Calculations on V₂O₃F (Pc) (element: V) with PBEsol+U+V (U and V by linear response) yield a largest atomic magnetic moment from PBEsol+U+V of 1.49 μ_B.
Calculations on AgMn₂AsSe (Cm) (element: Mn) with PBEsol+U+V (U and V by linear response) yield a largest atomic magnetic moment from PBEsol+U+V of 4.38 μ_B.
With PBEsol+U+V (U and V by linear response), we obtain for Ba4CaTc3O12 (R-3m) (element: Tc) a largest atomic magnetic moment from PBEsol+U+V of 1.61 μ_B.
With PBEsol+U+V (U and V by linear response), we obtain for double perovskite MoMnBa₂O₆ (Fm-3m) (element: Mn) a largest atomic magnetic moment from PBEsol+U+V of 4.22 μ_B.
With PBEsol+U+V (U and V by linear response), we obtain for PtNi₂Mg₄O₈ (I4/mmm) (element: Ni) a largest atomic magnetic moment from PBEsol+U+V of 1.67 μ_B.
With PBEsol+U+V (U and V by linear response), we obtain for MnCrO₄H₂ (P2₁/c) (element: Mn) a largest atomic magnetic moment from PBEsol+U+V of 3.51 μ_B.
With PBEsol+U+V (U and V by linear response), we obtain for MnO (P-6m2) (element: Mn) a largest atomic magnetic moment from PBEsol+U+V of 4.27 μ_B.
Calculations on α-CrSr₂O₄ (I4/mmm) (element: Cr) with PBEsol+U+V (U and V by linear response) yield a largest atomic magnetic moment from PBEsol+U+V of 1.75 μ_B.
Calculations on Co₂Cs₃O₅ (Pm) (element: Co) with PBEsol+U+V (U and V by linear response) yield a largest atomic magnetic moment from PBEsol+U+V of 2.82 μ_B.
With PBEsol+U+V (U and V by linear response), we obtain for VMn₂Cl₆ (P-31m) (element: Mn) a largest atomic magnetic moment from PBEsol+U+V of 4.50 μ_B.
Calculations on VO (C2/m) (element: V) with PBEsol+U+V (U and V by linear response) yield a largest atomic magnetic moment from PBEsol+U+V of 2.24 μ_B.
Calculations on Mn₂Ba₃O₈ (R-3m) (element: Mn) with PBEsol+U+V (U and V by linear response) yield a largest atomic magnetic moment from PBEsol+U+V of 1.49 μ_B.
With PBEsol+U+V (U and V by linear response), we obtain for TiCr₂O₄ (Fd-3m) (element: Ti) a largest atomic magnetic moment from PBEsol+U+V of 2.62 μ_B.
With PBEsol+U+V (U and V by linear response), we obtain for CoLiF₄ (P2₁/c) (element: Co) a largest atomic magnetic moment from PBEsol+U+V of 3.00 μ_B.
Calculations on FeSbO4 (I41md) (element: Fe) with PBEsol+U+V (U and V by linear response) yield a largest atomic magnetic moment from PBEsol+U+V of 3.92 μ_B.
With PBEsol+U+V (U and V by linear response), we obtain for FeCsO₂ (P4₁2₁2) (element: Fe) a largest atomic magnetic moment from PBEsol+U+V of 3.58 μ_B.